Computed values

[r2SCAN+rVV10] H/Si(100)-(2×1) with H-Si-Si-H dimers, etch step (*Si)2(*SiH)SiH + F2(g) → (*Si)2SiHF + *SiHF (F2 breaking the Si-Si dimer bond; biaxially strained by -2%), 1.14 nm² surface cell (remark: not checked against measurements): energy change on forming the product from the separated reactants at the most favourable site identified = -7.87 eV
[rev-vdW-DF2] dissociation of adsorbed cyclo[CCHCH2CHCCHCH2CH] into cyclo[CCCH2CHCCHCH2CH]* and H* on Pt(111) (remark: not checked against measurements): surface reaction energy ΔE, each adsorbate in its own cell = 0.21 eV
[RPBE//r2SCAN+rVV10] low-quartz SiO2 (0001) surface capped with F at 9.7 atoms per nm², etch step (*O)SiF3 + *Si-F → *O-*Si + SiF4(g) (SiF4 leaving, with a neighbour's F; once the site has reacted with 1 HF), 1.44 nm² surface cell (remark: not checked against measurements; the atom is taken from another neighbour than the equation's): reaction energy (to the separated products, at the best site found) = 1.12 eV
[RPBE//r2SCAN+rVV10] bare monoclinic ZrO2(001), etch step *Zr + *OH + HBr(g) → *Zr-Br + H2O(g) (HBr turning OH into H2O; once the site has reacted with 1 HBr), 1.07 nm² cell (remark: not checked against measurements; other bonds change too; the surface is metastable, as it has a lower form): energy of the separated products relative to the separated reactants = 0.06 eV, final-state energy relative to the separated reactants (products still adsorbed) = -0.70 eV, E_des of the gaseous product = 0.76 eV
[rev-vdW-DF2] reaction SiH3CH3* → SiH2CH3* + H* on Si-terminated NbSi2(10-12) precovered with 3.9 N(CH3)2 per nm², surface cell area 1.53 nm² (remark: not checked against measurements; an adsorbed state may be short-lived; the surface itself rearranges): surface reaction energy ΔE, each adsorbate in its own cell = -0.71 eV
[rev-vdW-DF2//r2SCAN+rVV10] NiAl(110) with 4.3 Br per nm² on its terrace, etch step *NiBr + *Br → NiBr2(g) (the Ni is an adatom, and takes Br from the terrace), 0.92 nm² surface cell (remark: not checked against measurements; the open-shell product is less sure): reaction energy to the separated products = 3.11 eV, product desorption energy, starting from its lowest-energy adsorption mode found = 3.27 eV
[RPBE//rev-vdW-DF2] CH3CH2I* → C2H5* + I* on Ru(0001) precovered with 2.0 CH2CHCHCH2/nm², surface cell area 1.02 nm² (remark: not checked against measurements): surface reaction energy ΔE, each adsorbate in its own cell = -1.32 eV
[RPBE//rev-vdW-DF2] HCOOH* → COOH* + H* on Mo(110) precovered with 1.7 (CH3)3CN/nm², surface cell area 1.75 nm² (remark: not checked against measurements): surface reaction energy ΔE, each adsorbate in its own cell = -0.68 eV
[r2SCAN+rVV10] otherwise clean Ge(001)-2×1, reaction CH3* + H* → CH4(g) (recombinative desorption) at neighbouring atoms of two dimers in one row (Ge-CH3 and Ge-H), 2.56 nm² cell (remark: not checked against measurements): reaction energy to the separated products = 0.68 eV, reaction energy, final state = products on the surface before desorption = 0.67 eV, ΔE_des of the gaseous product = 0.01 eV
[rev-vdW-DF2] reaction Si2H6* → 2 SiH3* on Rh(111) precovered with 2.5 Me-amd per nm², 1.57 nm² cell, Me-amd: N,N'-dimethylacetamidinate (remark: not checked against measurements; it may split as it lands; a bond is so stretched that an adsorbate may be little more than its pieces): surface reaction energy ΔE, each adsorbate in its own cell = -4.47 eV
[r2SCAN+rVV10//rev-vdW-DF2] reaction AlH2(N(CH3)2)* → AlH(N(CH3)2)* + H* on Al/Cu-terminated θ-CuAl2(101) (remark: this method puts whole depositions too far uphill): surface reaction energy ΔE, each adsorbate in its own cell = -0.07 eV
[rev-vdW-DF2] decomposition of adsorbed Ru(CH3)F4 to adsorbed RuF4 and adsorbed CH3 on Al/Ru-terminated RuAl(110) (remark: this method puts whole depositions too far uphill): surface reaction energy ΔE, each adsorbate in its own cell = -0.46 eV
[rev-vdW-DF2] SiH2Br2(ads) → SiH2Br(ads) + Br(ads) on Si-terminated Mo5Si3(110) (remark: not checked against measurements): surface reaction energy ΔE, each adsorbate in its own cell = -1.10 eV
[r2SCAN on r2SCAN+rVV10 geometries] SiOCN glass (H atomic fraction 11%, model stoichiometry Si40O40N18C10H14), reaction Si-O + CH3OH → Si-OCH3 + H-O of one molecule with one Si-O bond, one representative site, d(Si–O) = 1.6 Å, ∠Si–O–Si = 120°, attacked Si bound to 3 O + 1 C, leaving O to 2 Si (remark: the same calculation in r2SCAN+rVV10 missed its lab check on reaction energies; the glass is a bond-switching model; other bonds change too; the attacked bond doesn't fully break): energy change on reaction, starting from the free gas and the gas-free glass (negative when favoured) = 2.13 eV
[rev-vdW-DF2] reaction Ni(Me-amd)2* → Ni(Me-amd)* + Me-amd* on Ni(111), Me-amd: N,N'-dimethylacetamidinate (remark: this method puts whole depositions too far uphill): surface reaction energy ΔE, each adsorbate in its own cell = 0.27 eV
[r2SCAN on r2SCAN+rVV10 geometries] hydrogenated amorphous carbon (a-C:H, 36 at.% H, C96H54 cell), reaction C=C + HCl → C(Cl)-CH of one molecule with one C=C bond, lowest identified by screening such bonds (remark: the same calculation in r2SCAN+rVV10 missed its lab check on reaction energies; the glass is a bond-switching model): energy change on reaction, starting from the free gas and the gas-free glass (negative when favoured) = -1.34 eV
[r2SCAN+rVV10] bare GeO2 rutile (110), etch step *OH + *OH → *O + H2O(g) (H2O forming from OH and a neighbouring OH; once the site has reacted with 2 HF), 1.07 nm² surface cell (remark: not checked against measurements; other bonds change too; sensitive to the slab's thickness; the initial surface may have a lower form): reaction energy (to the separated products, at the best site found) = 2.08 eV
[HSE06-D3(BJ)//r2SCAN+rVV10] amorphous HfO2 with 6.7 F per nm², etch step *HfF4 + HF(g) → *HfF4-F + H (on 1 O), where F is shared with Hf (HF splitting its H-F bond), at a site where one Hf atom starts bonded to O at 1.96, O at 2.03, O at 2.03, F at 2.16, F at 2.18, F at 2.25, F at 2.43 Å, 1.19 nm² cell (remark: not checked against measurements; one patch of a glass that a learned potential made; one site of one small amorphous model; other bonds change too; the product isn't quite the equation's; the surface is metastable, as it has a lower form): reaction energy ΔEr from the isolated reactants to the product = -0.78 eV
[r2SCAN+rVV10//rev-vdW-DF2] the reaction Ni(CH3CH(CH3)NC(CH3)NC(CH3)CH3)* → Ni* + CH3CH(CH3)NC(CH3)NC(CH3)CH3* on Al-terminated Ni2Al3(10-11) (remark: this method puts whole depositions too far uphill): surface reaction energy ΔE, each adsorbate in its own cell = 0.04 eV
[r2SCAN+rVV10//rev-vdW-DF2] cleavage of AlI2* into AlI* + I* on a D0₂₃ ZrAl3(110) slab terminated by Al (remark: this method puts whole depositions too far uphill): surface reaction energy ΔE, each adsorbate in its own cell = -0.01 eV
[optB88-vdW//rev-vdW-DF2] NH3* → NH2* + H* on Ir(111) precovered with 1.9 hfac nm⁻², 1.61 nm² cell, hfac: hexafluoroacetylacetonate (remark: not checked against measurements; the layer rearranges into a higher form than its reference, and a lower one may exist): surface reaction energy ΔE, each adsorbate in its own cell = 0.53 eV
[ωB97M-V//r2SCAN+rVV10] (110)-oriented InP with a clean surface, etch step ClF3(g) → ClF2 (on 2 In) + F (on 1 P) (ClF3 breaking its Cl-F bond), 1.47 nm² surface cell (remark: not checked against measurements): reaction energy ΔEr from the isolated reactants to the product = -5.05 eV
[r2SCAN+rVV10//rev-vdW-DF2] reaction Ni(CH2CHCH2)* + H* → Ni* + CH3CHCH2* on Ni/Si-terminated NiSi(010) (axes b < a < c) (remark: this method puts whole depositions too far uphill): surface reaction energy ΔE, each adsorbate in its own cell = -0.18 eV
[RPBE//rev-vdW-DF2] reaction TaH2(NH3)Cp2* → TaH(NH3)Cp2* + H* on N-terminated ε-TaN(10-11) (remark: this method puts whole depositions too far uphill; an adsorbate's ring lies on the surface, and has nearly left its metal): surface reaction energy ΔE, each adsorbate in its own cell = -0.30 eV